amorphous gallium zinc oxide with an atomic Ga:Zn ratio of 1:1, 36 Ga atoms, non-defective cell, melt-quench realization 6 by DFT-r2SCAN (remark: not checked against measurements; a learned potential made the glass) -> initial-state σ(ΔEB) of Ga 1s across atoms 0.26 eV, most negative initial-state Ga 1s XPS chemical shift from the mean binding energy -0.44 eV, max. initial-state Ga 1s BE shift (vs. the mean of these Ga atoms) 0.69 eV